First-principles data

We ran PBEsol on a two-dimensional structure of HfVS2Se2 in C2/m (1-layer) and found that its workfunction is 5.86 eV.

When V_O× (site 3 of 3) in KH3Cu2P2O8F2 in C2/m (36-atom host supercell) is calculated with PBEsol (remark: doubtful: the moment doesn't fit the electron count, so bands are partly filled on this k-mesh), the net spin magnetisation per cell is 3.428 μ_B and the largest single-site spin moment (m_max) is 0.630 μ_B.